DFT results

Q: What does r²SCAN+rVV10 give for a (11$\bar{2}$0) slab of Ag2 Pa1 (No. 191)?
A: The work function is 4.08 eV.

Q: What does r²SCAN+rVV10 give for Os1 P1 Zr1 (No. 189)?
A: The density is 11.35 g/cm³, the cohesive energy is 7.07 eV/atom and the states at Fermi level is 0.67 per eV per atom.

Q: What does r2SCAN meta-GGA give for Sb5 Se8 (No. 216)?
A: The bulk modulus is 30 GPa.

Task: estimate the r2SCAN meta-GGA result for Au4 Pd1 (No. 166).
Answer: shear modulus 27 GPa and Young's modulus 75 GPa

Q: What does r²SCAN+rVV10 give for a (123) slab of Ag1 Cu1 Ge1 Te4 Zn1 (No. 82)?
A: The surface energy is 0.52 J/m2.

Task: estimate the r2SCAN meta-GGA result for Al6 Fe5 Mn1 (No. 65).
Answer: energy of formation -0.27 eV/atom

Task: estimate the r²SCANh result for K1 Nb1 S2 (No. 194).
Answer: energy of formation -1.42 eV/atom

Q: What does r²SCAN+rVV10 give for the (001) surface of HfZr2O (Pnna)?
A: The surface energy is 2.22 J/m2.

Q: What does r2SCAN meta-GGA give for a (110) slab of Al1 Cu1 Hg2 Se4 (No. 82) (remark: perhaps lowered by a distortion)?
A: The surface energy is 0.44 J/m2.

Task: estimate the the study of a defect (r²SCAN, against HSE06's band edges) result for Cd$_\text{Ga}$ in Ga1 Sb1.
Answer: defect's formation energy in mid-gap, under the growth that favours it 0.23 eV

Task: estimate the HSE06 hybrid DFT result for Li1 O4 P1 Rb2 (No. 36).
Answer: calculated band gap 6.35 eV

Q: What does r2SCAN meta-GGA give for a (110) slab of inverse Heusler Mn$_2$CoSi (No. 216)?
A: The adsorption energy of O by r2SCAN is -1.23 eV, the adsorption energy of C by r2SCAN is 2.00 eV and the adsorption energy of C less that of O by r2SCAN is 3.228 eV.

Q: What does r2SCAN meta-GGA give for the (131) surface of Ni5InAl2 (Cmmm) (no spin)?
A: The work function is 4.38 eV.

Task: estimate the HSE06 hybrid DFT result for Ge4 O10 Zr1 (No. 2).
Answer: energy of formation -2.00 eV/atom

Q: What does r²SCAN+rVV10 give for Au1 In1 Pd4 (No. 123)?
A: The volume is 15.8 Å³/atom.

Task: estimate the r2SCAN meta-GGA result for the (0001) surface of Ca3PdPt8 (R3m).
Answer: adsorption energy of O by r2SCAN 0.12 eV, adsorption energy of OH by r2SCAN -0.89 eV and adsorption energy of O less that of OH by r2SCAN 1.01 eV